Calculated properties

Calculations on Al(CH3CH(CH2)CH3)(acac) adsorbed on Al/Ir-terminated IrAl(110) (acac: acetylacetonate) with rev-vdW-DF2 yield a r_max(Al–O), adsorbate-internal bonds of 1.88 angstrom and a r_max(C–O), adsorbate-internal bonds of 1.46 angstrom.